Simulation summary

DFT-r2SCAN predicts that Sr4ZrRu3O12 in No. 14 has a ρ of 6.20 g cm⁻³, an energy above the lowest-energy combination of other phases of 9 meV atom⁻¹, a cohesive energy E_c of 5.72 eV atom⁻¹ and a N(E_F) of 0.14 per eV per atom.

r2SCAN+rVV10 gives KInBr2 in No. 11 a ρ of 3.92 g cm⁻³, an energy above the lowest-energy combination of other phases of 21 meV atom⁻¹ and a cohesive energy E_c of 2.97 eV atom⁻¹.

DFT-r2SCAN gives Y2Cu3O6 in No. 12 a ρ of 5.70 g cm⁻³ and a cohesive energy E_c of 5.42 eV atom⁻¹.

DFT-r2SCAN gives K3Ag3Bi2 in No. 166 a ρ of 5.55 g cm⁻³, an energy above the lowest-energy combination of other phases of -7 meV atom⁻¹ and a cohesive energy E_c of 2.31 eV atom⁻¹.

DFT-PBE gives Mg3Ta2B10 in P6/mmm a ρ of 6.34 g cm⁻³, an energy above the lowest-energy combination of other phases of -61 meV atom⁻¹, a cohesive energy E_c of 5.95 eV atom⁻¹ and a N(E_F) of 0.23 per eV per atom.

r2SCAN+rVV10 predicts that ordered HfSe1.5S1.5 in No. 6 has a ρ of 6.58 g cm⁻³, an energy above the lowest-energy combination of other phases of 11 meV atom⁻¹ and a cohesive energy E_c of 5.14 eV atom⁻¹.

r2SCAN+rVV10 gives Ba2Bi2O2Se3 in No. 12 a ρ of 6.74 g cm⁻³, an energy above the lowest-energy combination of other phases of -53 meV atom⁻¹ and a cohesive energy E_c of 4.33 eV atom⁻¹.

DFT-r2SCAN gives Au2InAl2 in No. 194 a ρ of 9.45 g cm⁻³, an energy above the lowest-energy combination of other phases of 14 meV atom⁻¹, a cohesive energy E_c of 3.67 eV atom⁻¹ and a N(E_F) of 0.37 per eV per atom.